Calculations on a Ga atom (bonded to 4 O; 3.07 Å from the defect) at an O vacancy with one H 2.2 Å away (charge -1; as H on metal; the missing O was bonded to 2 Ga and 1 Zn; the metals nearest to the vacant site are Ga at 1.4 Å, Ga at 1.6 Å, Zn at 2.4 Å, Ga at 2.7 Å and Zn at 3.1 Å) in a-GaZnO (Ga:Zn = 5:1) with LAK on r2SCAN geometries (remark: such values missed their lab check; a learned potential made the glass; metals trap two of the electrons; the sign means little, as η is near 1) yield a quadrupole coupling C_Q of ⁷¹Ga of -18.2 MHz.
With RPBE//rev-vdW-DF2, we obtain for the reaction Cu(Me-amd)* → Cu(CH3NC(CH3)NCH2)* + H* on Al-terminated θ-CuAl2(001) precovered with 2.2 Me-amd per nm² (1.83 nm² cell, Me-amd: N,N'-dimethylacetamidinate) (remark: the layer has a lower arrangement that the search missed; the surface itself rearranges; the layer rearranges into a higher form than its reference, and a lower one may exist; the clean surface was searched harder than the layer; the clean surface's cell may differ in width) an energy of the transition state less that on the clean surface, both relative to the gas of 1.67 eV.
Calculations on (Ga, Y)-codoped w-AlN with Ga on 4.17% and Y on 4.17% of cation sites (zero stress, single Al44Ga2Y2N48 SQS, homogeneous polarization switching via the nonpolar h-BN-like phase) with DFT (LDA) (remark: not checked against measurements) yield a switching barrier of 201.2 meV per formula unit and an energy of the reversed state relative to the start, with the dopants left in place of 0.9 meV per formula unit.
With DFT (r2SCAN), we obtain for a V_S-H_i pair in sphalerite (ZnS) (-1 charge state, C_2v configuration) (remark: the cell may be too small) a mean distance from H to 2 Zn neighbours (for the defect's H, 64-site cell, one k-point) of 1.698 Å and a net spin moment of 0 μB.
With TASK, we obtain for Ga_Al near the Al2O3/Al0.25Ga0.75N(0001) interface (interface 1 between Al0.25Ga0.75N (Ga face, (0001)) and amorphous Al2O3, 2.2 Å into the Al2O3, 5 O nearest neighbours) (remark: one site in one model; shallow levels aren't counted) a stable charge across the gap of Al0.25Ga0.75N of 0.00 e.
With r2SCAN+rVV10, we obtain for the band of the bend of CH bonded to two C and Hf (mixed with the Si-O stretch of OH bonded to Si; the 4th highest in wavenumber of 5 such; 5 modes per cell) at the reacting site after the step O-Hf(C5H5)2Cl* + H2O → O-Hf(C5H5)2(OH)* + HCl (earlier: HfCp2Cl2 binds at O-H and loses Cl as HCl) on α-cristobalite SiO2(101) with 4.9 single silanols per nm² (1.6 nm² cell) (remark: such values missed their lab check in r2SCAN+rVV10; the product may have lower forms) a harmonic wavenumber (intensity-weighted mean) of 943 cm-1 and a harmonic wavenumber with D in place of H of 754 cm-1.
Calculations on Ni(iPr-dad)2 adsorbed on Ni/Si-terminated NiSi(111) precovered with 3.9 Cl per nm² (1.54 nm² cell, iPr-dad: 1,4-diisopropyl-1,4-diazabutadiene) with rev-vdW-DF2 (remark: includes a transfer of charge that depends on the cell, and is probably overstated; the search may have missed a lower arrangement of the layer) yield a longest C-C bond length within the adsorbate of 1.53 Å, a longest Ni-N bond length within the adsorbate of 1.91 Å and a longest C-N bond length within the adsorbate of 1.48 Å.
Calculations on adsorbed HBr on the hydroxylated (001) surface of monoclinic ZrO2, with 7.5 bridging OH groups per nm² (coverage 0.93 per nm², reacted: split into Br (on Zr) and H (on O), 1 Br-H bond opened) with RPBE-D3//r2SCAN+rVV10 (remark: not checked against measurements; other products may be lower) yield a reactive adsorption energy from the gas (negative if exothermic) of -1.26 eV.
With DFT (r2SCAN), we obtain for an O atom (bonded to 4 Zn; 3.25 Å from the defect) at an O vacancy (charge 0; the missing O was bonded to 1 Ga and 3 Zn; nearest metals Ga at 1.5 Å, Zn at 1.6 Å, Zn at 2.7 Å, Zn at 2.8 Å and Zn at 3.1 Å) in a-GaZnO (Ga:Zn = 1:5) (remark: not checked against measurements; a learned potential made the glass; with the core hole its sign may differ) an initial-state O 1s binding-energy shift (relative to its element's mean in the defect-free film) of -0.59 eV and an initial-state O 1s binding-energy shift (relative to the same atom without the defect) of -0.06 eV.
With TASK on r2SCAN geometries, we obtain for AlAs:Si (F-43m, N_Si = 6.8×10²⁰ cm⁻³, 3.12% of As sites) (periodically repeated neutral dopants, lattice constants fixed at the undoped r2SCAN values, no SOC) (remark: the same calculation in HSE06 missed its lab check) an optical effective mass (undoped host with as many holes in rigid bands) of 0.554 m_e and a unscreened plasma energy (undoped host with as many holes in rigid bands) of 1.30 eV.
With r2SCAN molecular dynamics, we obtain for one impact of a neutral 15 eV Ar atom on F/W(110) with 14.2 F per nm² added to the bare surface (normal incidence, aimed 0.1 Å from the highest atom (F), path passing 0.08 Å from F 1.6 Å above the top and 1.37 Å from W at the top, slab at 0 K, depth below the host's highest atom (negative above)) (remark: one trajectory, not a mean) a gain in potential energy (at 75.9 fs) of 6.05 eV, a gain in potential energy (at 92.2 fs) of 7.03 eV and a gain in potential energy (at 134.7 fs) of 7.55 eV.
Calculations on AlCl3 + CH3CH2OH → Al(CH3CH2O)Cl2 + HCl (gas-phase protonolysis) with collision-limit rate theory on r2SCAN-D4//ωB97X-D3(BJ) (remark: the same calculation in ωB97M-V missed its lab check on rates; no saddle was found, and the real rate may be far lower; the pair may be trapped as a complex) yield a log10 of an upper bound on the rate constant in cm³ molecule⁻¹ s⁻¹ (100 °C, high-pressure limit) of -11.7, a log10 of an upper bound on the rate constant in cm³ molecule⁻¹ s⁻¹ (200 °C, high-pressure limit) of -11.3, a log10 of an upper bound on the rate constant in cm³ molecule⁻¹ s⁻¹ (300 °C, high-pressure limit) of -11.1 and a log10 of an upper bound on the rate constant in cm³ molecule⁻¹ s⁻¹ (400 °C, high-pressure limit) of -10.9.